Calculated properties

According to r2SCAN+rVV10, ScSn3Bi5 (P3m1) has a volume of 34 Å³/atom.

According to r2SCAN, Ba3 F12 In2 (#127) has a volume of 15 Å³/atom.

At the r2SCAN+U level, Co1 O2 Zn1 (#156) shows a volume of 12 Å³/atom.

At the r2SCAN level, Ba4 Co1 Fe1 N4 (#123) shows a volume of 22 Å³/atom.